Sr-doped antipolar orthorhombic Pbca ZrO2 with 3.12% Sr on the cation sites and 1.56% charge-compensating O vacancies on the O sites, Zr31SrO63 SQS supercell, one configuration, matched to the polar phase's (111) plane at -2% biaxial strain, own lowest-energy orientation by r2SCAN+rVV10 -> Bader charge of Sr (average) 1.59 e, Bader charge of Zr (average) 2.68 e, Bader charge of O (average) -1.34 e